DFT results

Task: estimate the r2SCAN+rVV10 result for a gain peak (mostly the O-H stretch of hydrogen-bonded OH bonded to Si) in the infrared difference spectrum (after less before, reacting groups only, field normal to the surface, 20 cm-1 line width) of the step Zn-O-H* + Hf(NMe2)4 → Zn-O-Hf(NMe2)3* + HNMe2 (earlier: ZnMe2 binds at O-H and loses Me as CH4, then H2O replaces the grafted group's Me with OH, releasing CH4) on α-cristobalite SiO2(101) with 4.9 single silanols per nm² (1.6 nm² cell) (remark: not checked against measurements; the product may have lower forms).
Answer: increase in infrared intensity per cell (equivalent single line of the same height) 820 km/mol

Q: What does r2SCAN+rVV10 give for a gain peak (mostly the antisymmetric N-C stretch of CH3 bonded to N) in the infrared difference spectrum (after less before, reacting groups only, field normal to the surface, 20 cm-1 line width) of the step Ge-H* + Hf(NMe2)4 → Ge-Hf(NMe2)3* + HNMe2 on Ge(100)-(2×1):H with one H bonded to each Ge of every dimer (supercell cross-section 1.3 nm²) (remark: not checked against measurements; the product may have lower forms)?
A: The increase in infrared intensity per cell (equivalent single line of the same height) is 18 km/mol.